r2SCAN meta-GGA predicts that Co2Fe2Mo (space group P-1, triclinic) has a mean distance from Co to its 14 nearest neighbours of 2.678 Å.
r2SCAN meta-GGA predicts that Al8Ni4RhCo (space group P2/m, monoclinic) has a mean distance from Co to its 14 nearest neighbours of 2.618 Å and a mean distance from Rh to its 14 nearest neighbours of 2.651 Å.
DFT (PBEsol) gives IrCo2Cr9 (space group Immm, orthorhombic) a mean distance from Co to its 14 nearest neighbours of 2.602 Å.